Calculated properties

CsIr2As2 in I4/mmm, tetragonal, spin-orbit: if heavy | the Boltzmann equation for a metal (on r²SCAN's electron-phonon coupling, with PBEsol's spin-orbit correction) | intrinsic (phonon-limited) resistivity ρe-ph at T = 300 K (r²SCAN plus SOC correction, if any): 30.13 μΩ-cm | e-ph-limited resistivity at 300 K, minimised over current direction: 21.65 μΩ-cm | ρ_max/ρ_min over crystal directions: 6.42 | electronic mean free path ℓ at T = 300 K from r²SCAN, with any spin–orbit coupling correction included: 10.0 nm | τ_Drude (300 K, r2SCAN, SOC-corrected where applicable): 15.6 fs | ρ(300 K) for 8 nm × 8 nm wire (r2SCAN, SOC-corrected where applicable): 44.2 μΩ-cm